DFT results

La3Lu2Ga3O12 [Ia-3d], (211) surface; DFT-r2SCAN (remark: may be polar); surface energy per unit area: 1.56 J m⁻²
CaGeSe2 [Pm]; r²SCAN+rVV10; shear modulus of elasticity: 23 GPa; Young's modulus: 59 GPa
(1 0 3) CaFePH surface [P4/nmm]; DFT-r2SCAN; surface energy per unit area: 1.12 J m⁻²
ZrTi2O6 [P-31m], neutral oxygen-site vacancy; DFT-r2SCAN; change in total supercell magnetisation on introducing a vacancy: 2 μ_B